First-principles data

Within r²SCAN, NaSr3BiO6 (R-3c) is found to have a theoretical E_gap of 2.29 eV.

InN (P63/mmc) was studied in PET-OMat-S (machine-learned potential), where its Hill-averaged shear modulus GH equals 33.95 GPa, its Young's modulus E in the Hill approximation equals 94.45 GPa, its total energy per atom referenced to the wurtzite (B4) structure equals 374.8 meV/atom and its Poisson's ratio (Voigt–Reuss–Hill average) equals 0.391.